formula & case & method & remark & lowest formation energy plus long-range migration barrier (charge +2) [eV] \\
\hline
vacant O site in amorphous InGaZnO4 & realization no. 6 of the 168-atom cell, electron chemical potential at the CBM, atomic reference ½O2 & DD-PBE0 & a learned potential made the glass; not checked against measurements & 4.48 \\